Simulation summary

Ti5Pt3Si8 in Pm; DFT (PBEsol); ΔHf -0.67 eV per atom
Co8Si3Ge in Pm, spins ferromagnetic; DFT (PBE) (remark: doubtful: it includes the strain energy of another functional's geometry); ΔHf -0.32 eV per atom
ordered Hf0.5Ti0.5 in #5; DFT (PBE) (remark: doubtful: it includes the strain energy of another functional's geometry); ΔHf 0.04 eV per atom
KRuHf2O6 in C2/m; MACE-MPA-0 (machine-learned potential); ΔHf -2.51 eV per atom
silver fluoride (AgF2) in #136; r²SCAN+rVV10 (remark: doubtful: it includes the strain energy of another functional's geometry); ΔHf -1.30 eV per atom; vs measured: AgF2 (Pbca): formation enthalpy -354 kJ/mol (298.15 K)
WNbSSe3 in #156; PET-OMAD-S (machine-learned potential) (remark: doubtful: it includes the strain energy of another functional's geometry); ΔHf -0.80 eV per atom
intermetallic ZrNbAu2 in #38; DFT (r2SCAN); ΔHf -0.25 eV per atom
intermetallic RhCo4Ni in #8; PET-OMat-S (machine-learned potential); ΔHf 0.02 eV per atom
ordered WSe0.5Te1.5 in #156; r²SCAN+rVV10; ΔHf -0.19 eV per atom
SnGe5Si2 in P3m1, P3m1 order with 10% unlike pairs; DFT (PBEsol); ΔHf 0.06 eV per atom
lead iron niobium oxide (Pb2FeNbO6) in #123; DFT (PBEsol); ΔHf -1.75 eV per atom
Ge2Si5C5 in #156; DFT (r2SCAN) (remark: doubtful: it includes the strain energy of another functional's geometry); ΔHf 0.88 eV per atom